DFT results

r2SCAN gives hexagonal Fe3Mn [P63/mmc, No. 194] a shear modulus μ of 51.7 GPa, an E of 138 GPa, a Poisson's ratio of 0.34, a density ρ of 7.72 g/cm^3, a bulk modulus of 141 GPa and a universal anisotropy factor A_U of 1.0.
r2SCAN+rVV10 gives triclinic C6H16N6NiS2 [P-1, No. 2] a shear modulus μ of 8.6 GPa, an E of 21.9 GPa, a Poisson's ratio of 0.27, a density ρ of 1.74 g/cm^3, a bulk modulus of 14.2 GPa and a universal anisotropy factor A_U of 4.2.
r2SCAN gives tetragonal In2CuRh4Fe [P4/mmm, No. 123] a shear modulus μ of 72.3 GPa, an E of 192 GPa, a Poisson's ratio of 0.33, a density ρ of 10.7 g/cm^3, a bulk modulus of 189 GPa and a universal anisotropy factor A_U of 0.75.
r2SCAN predicts that tetragonal ScNd2Si2 [P4/mbm, No. 127] has a shear modulus μ of 56.3 GPa, an E of 136 GPa, a Poisson's ratio of 0.21, a density ρ of 5.35 g/cm^3, a bulk modulus of 78.9 GPa and a universal anisotropy factor A_U of 0.34.